With optB88-vdW//rev-vdW-DF2, we obtain for the Al(C2H5)3* → Al(C2H5)2* + C2H5* step on Al-terminated RuAl(100) already holding 1.9 PF3* per nm² (1.07 nm² cell) (remark: the same calculation in rev-vdW-DF2 missed its lab check on clean surfaces' barriers; no saddle, and the path may rise further) a maximum energy along the proposed reaction path, relative to the gas-phase reactant of -1.50 eV. With RPBE//rev-vdW-DF2, we obtain for the reaction CoCp(CO)2* → CoCp(CO)* + CO* on Co/Si-terminated CoSi(100) precovered with 20.5 Co per nm² (1.56 nm² cell) (remark: may include the slab's own magnetism; no saddle was found on the path) a maximum energy along the proposed reaction path, relative to the gas-phase reactant of -0.69 eV. With r2SCAN+rVV10//rev-vdW-DF2, we obtain for the reaction MoCp2Cl2* → MoCp2Cl* + Cl* on Mo(110) precovered with 11.4 O per nm² (1.75 nm² cell) (remark: the same calculation in rev-vdW-DF2 missed its lab check on clean surfaces' barriers; the layer has a lower arrangement that the search missed; the barrier may be far too high, as the path may not begin at the reactant's lowest pose; the layer rearranges into a higher form than its reference, and a lower one may exist; any barrier to entering the layer is left out; no saddle was found on the path) a maximum energy along the proposed reaction path, relative to the gas-phase reactant of -2.51 eV. Calculations on SiHCl3* → SiCl3* + H* on Ni-precovered Ni/Si-terminated NiSi(111) (7.8 Ni/nm²) (1.16 nm² cell) with optB88-vdW//rev-vdW-DF2 (remark: the same calculation in rev-vdW-DF2 missed its lab check on clean surfaces' barriers; no saddle, as the path falls straight to the products) yield a maximum energy along the proposed reaction path, relative to the gas-phase reactant of -1.43 eV. With RPBE//rev-vdW-DF2, we obtain for the reaction RuO4* → RuO3* + O* on Ru/Si-terminated CsCl-type RuSi(110) precovered with 7.2 CH3 per nm² (0.97 nm² cell) (remark: the surface itself rearranges; no saddle, and the path may rise further) a maximum energy along the proposed reaction path, relative to the gas-phase reactant of -1.04 eV. Calculations on the reaction MoF5* → MoF4* + F* on Si-terminated tetragonal MoSi2(112) precovered with 3.2 N(CH3)2 per nm² (1.24 nm² cell) with rev-vdW-DF2 (remark: this method missed its lab check on clean surfaces' barriers; no saddle, as the path falls straight to the products; further bonds break past the saddle) yield a maximum energy along the proposed reaction path, relative to the gas-phase reactant of -2.53 eV. With r2SCAN+rVV10//rev-vdW-DF2, we obtain for the elementary step Al(CH3)2Cl* → Al(CH3)2* + Cl* on NiAl(110) (Al/Ni termination, PF3 precoverage 3.2 nm⁻²) (0.94 nm² cell) (remark: the same calculation in rev-vdW-DF2 missed its lab check on clean surfaces' barriers; no saddle was found on the path) a maximum energy along the proposed reaction path, relative to the gas-phase reactant of -0.97 eV and a change in energy of the proposed path's highest point on going from the clean to the covered surface, both measured from the gas of 0.18 eV. With RPBE//rev-vdW-DF2, we obtain for the reaction Cl2* → 2 Cl* on Si-terminated C49-TiSi2(021) (axes a < c < b) (remark: no saddle, as the path falls straight to the products; a reactant or product has no intact minimum) a maximum energy along the proposed reaction path, relative to the gas-phase reactant of 0.13 eV. Calculations on the reaction Zn(C2H5)2* → Zn(C2H5)* + C2H5* on Ru(0001) precovered with 5.9 Cl per nm² (1.02 nm² cell) with rev-vdW-DF2 (remark: this method missed its lab check on clean surfaces' barriers; no saddle was found on the path) yield a maximum energy along the proposed reaction path, relative to the gas-phase reactant of -1.02 eV. Calculations on the reaction SiI3N(C(CH3)(NCH3))(CH3)* → SiI2N(C(CH3)(NCH3))(CH3)* + I* on Sc/Si-terminated ScSi(010) (axes c < a < b) with optB88-vdW//rev-vdW-DF2 (remark: the same calculation in rev-vdW-DF2 missed its lab check; it probably has a faster way to split; no saddle, as the path falls straight to the products; a reactant or product has no intact minimum; further bonds break past the saddle) yield a maximum energy along the proposed reaction path, relative to the gas-phase reactant of -1.94 eV. With RPBE//rev-vdW-DF2, we obtain for the fragmentation of surface-bound AlH(CH3)2 into surface-bound AlH(CH3) and CH3 on CoAl(110) with Al/Co termination and a pre-existing Co adlayer of 17.6 atoms nm⁻² (0.91 nm² cell) (remark: may include the slab's own magnetism; a lower path, on which other bonds change too, may exist; no saddle, as the path falls straight to the products; a reactant or product has no intact minimum; further bonds break past the saddle) a maximum energy along the proposed reaction path, relative to the gas-phase reactant of -0.03 eV. With rev-vdW-DF2, we obtain for the reaction H2O2* → 2 OH* on Ir(111) precovered with 1.9 (MeCp) per nm² (1.61 nm² cell) (remark: this method missed its lab check on clean surfaces' barriers; any barrier to entering the layer is left out; no saddle was found on the path) a maximum energy along the proposed reaction path, relative to the gas-phase reactant of -0.70 eV. With optB88-vdW//rev-vdW-DF2, we obtain for the reaction Rh(C2H4)2(acac)* → Rh(C2H4)(acac)* + C2H4* on Rh(111) precovered with 10.2 Si per nm² (1.57 nm² cell, acac: acetylacetonate) (remark: the same calculation in rev-vdW-DF2 missed its lab check on clean surfaces' barriers; no saddle was found on the path; further bonds break past the saddle) a maximum energy along the proposed reaction path, relative to the gas-phase reactant of -3.23 eV.